Calculated properties

compound, space group, theory, remark, formation enthalpy [eV/atom]
WCrB8, C2/m, DFT (PBE), -, -0.19
monoclinic HgMgTe10, "C2/m, #12", PBE+D3(BJ), -, -0.02
InScAl2O6, P21/c, DFT (PBEsol), -, -2.66
tetragonal Pd2LaSb2, "P4/nmm, #129", DFT (r2SCAN), -, -0.97
LiCrS2, C2/m, DFT (PBE), doubtful: it includes the strain energy of another functional's geometry, -1.11
tetragonal WCeBa2S6, "P4/mmm, #123", DFT (PBE), doubtful: it includes the strain energy of another functional's geometry, -1.37
tetragonal Co11Ti5, "P4mm, #99", AM05, doubtful: it includes the strain energy of another functional's geometry, -0.25
monoclinic Al2Sc3BN6, "C2/m, #12", DFT (PBEsol), -, -1.28
triclinic V2MnSr3O9, "P1, #1", PBE+U, -, -2.75
AlZrTaC3, C2/m, DFT (r2SCAN), doubtful: it includes the strain energy of another functional's geometry, -0.46
monoclinic W3NbS7Se, "Pm, #6", PBE+D3(BJ), -, -0.95
SnWO5, I4mm, LAK, doubtful: it includes the strain energy of another functional's geometry, -1.96